With r2SCAN meta-GGA, we obtain for a neutral Ge-on-Al antisite defect (Ge(Al)) in Y3IrAl3SnGe [P3] (supercell size: 27 atoms, reference: pure elements) a defect formation energy of 0.90 eV. Calculations on a neutral vacancy on the Al sublattice (V(Al)) (site 1 of 3) in Sr2CaAg2Al7 [C2/m] (supercell size: 36 atoms, reference: pure elements) with r2SCAN meta-GGA yield a defect formation energy of 1.44 eV. With DFT (PBEsol), we obtain for a neutral Cu-on-Pt antisite defect (Cu(Pt)) (next to 3 Au, 6 Cu and 3 Pt) in Pt3Au2Cu4 [C2/m] (supercell size: 36 atoms, reference: pure elements) a defect formation energy of -0.11 eV. Calculations on neutral interstitial F (F(i)) in ordered AlP0.8As0.2 [Cm] (supercell size: 50 atoms, reference: pure elements) with SevenNet-l3i5 (machine-learned potential) yield a defect formation energy of -2.83 eV. With optB88-vdW, we obtain for a neutral Al vacancy (site 2 of 5) in Pt3NiCuAl7 [Amm2] (24-atom cell, from the pure elements) (remark: doubtful: it includes the strain energy of another functional's geometry) a defect formation energy of 2.18 eV. With r2SCAN meta-GGA, we obtain for a neutral vacancy on the Zn sublattice (V(Zn)) (site 2 of 3) in Sr2Pd4Zn5 [Fmmm] (supercell size: 33 atoms, reference: pure elements) (remark: doubtful) a defect formation energy of 1.31 eV. Calculations on a neutral P-on-Zn antisite defect (P(Zn)) in Pd5ZnP [P4/mmm] (supercell size: 28 atoms, reference: pure elements) with HSE06 hybrid DFT (remark: doubtful: it includes the strain energy of another functional's geometry) yield a defect formation energy of 0.45 eV. With r2SCAN meta-GGA, we obtain for a neutral vacancy on the Ir sublattice (V(Ir)) in TiIrAl3 [Pm-3m] (supercell size: 30 atoms, reference: pure elements) a defect formation energy of 4.19 eV. With WC, we obtain for neutral interstitial Li (Li(i)) in HfSiC2 [P-4m2] (supercell size: 32 atoms, reference: pure elements) (remark: doubtful: it includes the strain energy of another functional's geometry) a defect formation energy of -0.08 eV. With MACE-MPA-0 (machine-learned potential), we obtain for neutral interstitial C (C(i)) in MoCr2 [P63/mmc] (36-atom supercell, Cr-rich conditions) a defect formation energy of 0.36 eV. With r2SCAN+SOC, we obtain for a neutral vacancy on the Ti sublattice (V(Ti)) (site 3 of 3) in HfTi3C2Si2 [Pm] (supercell size: 32 atoms, reference: pure elements) (remark: doubtful: it includes the strain energy of another functional's geometry) a defect formation energy of 4.29 eV. Calculations on a neutral Te interstitial (Te(i)) in Cd2Zn4SeTe5 [P3m1] (supercell size: 36 atoms, reference: pure elements) with HSE06 hybrid DFT (remark: doubtful: it includes the strain energy of another functional's geometry) yield a defect formation energy of 2.42 eV.